DFT results

Q: What does r2SCAN+rVV10 give for Sr2TeSe (No. 123)?
A: The mean Bader charge (Sr) is 1.50 e, the mean Bader charge (Te) is -1.47 e and the mean Bader charge (Se) is -1.53 e.

Task: estimate the r2SCAN+U result for V3(P2O7)2 (No. 14).
Answer: mean Bader charge (V) 1.91 e, mean Bader charge (P) 3.89 e and mean Bader charge (O) -1.52 e

Task: estimate the r²SCAN result for titanium vanadium aluminum carbide (Ti4V2Al3C3) (No. 15).
Answer: mean Bader charge (Ti) 1.43 e, mean Bader charge (V) 1.08 e, mean Bader charge (Al) -0.68 e and mean Bader charge (C) -1.95 e

Task: estimate the r²SCAN result for the Zr-Nb-Al compound ZrNbAl4 (No. 216).
Answer: mean Bader charge (Zr) 1.11 e, mean Bader charge (Nb) 0.17 e and mean Bader charge (Al) -0.32 e

Q: What does r²SCAN give for barium yttrium platinum oxide (Ba8Y3Pt4O18) (No. 221)?
A: The mean Bader charge (Ba) is 1.55 e, the mean Bader charge (Y) is 2.16 e, the mean Bader charge (Pt) is 0.98 e and the mean Bader charge (O) is -1.27 e.

Q: What does r2SCAN+rVV10 give for potassium lithium strontium chloride (K2LiSrCl5) (No. 36)?
A: The mean Bader charge (K) is 0.86 e, the mean Bader charge (Li) is 0.90 e, the mean Bader charge (Sr) is 1.61 e and the mean Bader charge (Cl) is -0.85 e.

Task: estimate the r²SCAN result for RuIrPd (P3m1).
Answer: mean Bader charge (Ru) 0.14 e, mean Bader charge (Ir) -0.12 e and mean Bader charge (Pd) -0.02 e

Q: What does r²SCAN give for yttrium chromium carbide (Y2Cr2C3) (No. 12)?
A: The mean Bader charge (Y) is 1.72 e, the mean Bader charge (Cr) is 0.96 e and the mean Bader charge (C) is -1.79 e.